tetragonal Sc2InSb [I-4m2] by r²SCAN => colour CIELAB (L*) 76, colour CIELAB (a*) 1, colour CIELAB (b*) -2, colour CIELAB (C*) 2
CaAgSn2Te4 [P2/m] by r2SCAN+rVV10 => colour CIELAB (L*) 71, colour CIELAB (a*) -1, colour CIELAB (b*) -7, colour CIELAB (C*) 7
Tm3Ir [Pnma] by r²SCAN => colour CIELAB (L*) 75, colour CIELAB (a*) 1, colour CIELAB (b*) 6, colour CIELAB (C*) 6
orthorhombic Nb4ZnC2 [Cmcm] by r²SCAN => colour CIELAB (L*) 76, colour CIELAB (a*) 1, colour CIELAB (b*) 2, colour CIELAB (C*) 3